DFT results

the nitrogen-on-oxygen substitutional defect in InGaZnO4 (amorphous, 3 K/ps cooling) (at an O site originally bonded to Ga at 1.88 Å, Zn at 2.02 Å, Zn at 2.10 Å, In at 2.29 Å) was studied in HSE06 (relaxed in HSE06) (remark: a learned potential made the glass; not checked against measurements, and a related check on crystals missed; one site in one model), where its reaction energy ΔE for V_O (charge 0) + ½N2 → filled site (charge -1) with EF at the conduction band minimum (negative if favourable) equals -0.15 eV and its reaction energy ΔE for V_O (charge +2) + ½N2 → filled site (charge -1) with EF at the conduction band minimum (negative if favourable) equals 0.18 eV.